Computed values

When the neutral copper interstitial in beta-CK2O3 (space group No. 15) (36-atom host supercell) is calculated with r2SCAN (remark: doubtful: the result may have an error that comes from the set-up or the analysis), the largest local spin magnetic moment μ_spin is 0.115 μ_B.
When a freestanding sheet of Cl6CrTi (space group No. 5) (number of layers: 2) is calculated with rev-vdW-DF2, the largest local spin magnetic moment μ_spin is 2.988 μ_B.
When CuNi (space group No. 187) is calculated with PBE, the largest local spin magnetic moment μ_spin is 0.126 μ_B.
When LiMnRhO4 (space group Imma) is calculated with r2SCAN, the largest local spin magnetic moment μ_spin is 2.898 μ_B.